Calculated properties

We ran PET-OMat-S+D3(BJ) (machine-learned potential) on Hg$_2$Cd$_4$S$_2$Te$_3$Se (space group Cm) and found that its Hill-averaged shear modulus G$_H$ is 12.96 GPa, its polycrystalline Young's modulus (Hill) is 35.47 GPa, its Voigt-Reuss-Hill Poisson ratio ν$_{VRH}$ is 0.368, its longitudinal acoustic velocity (polycrystalline average) is 3.159 km/s, its polycrystalline transverse sound velocity is 1.442 km/s and its Debye temperature (elastic) is 154.8 K. When Mo$_3$Pt$_4$Co (space group Cmm2) is calculated with HSE06 hybrid DFT, the Debye temperature (elastic) is 356.9 K. When NbGeC2 (space group P3m1) (-2% biaxial strain in the (0001) plane) is calculated with DFT (PBEsol), the D(E) averaged from about 0.4 eV below to about 0.4 eV above E$_F$ is 0.347 states/eV per atom, the energy relative to the unstrained structure is 12.72 meV/atom and the average in-plane normal stress (+ tensile, − compressive) is -7.880 GPa. We ran optPBE-vdW on Mg$_2$Ga$_2$O$_2$Se$_3$ (space group P$\bar{3}$m1) and found that its lowest optical-branch frequency at the BZ center (negative for an imaginary mode) is 30.14 1/cm.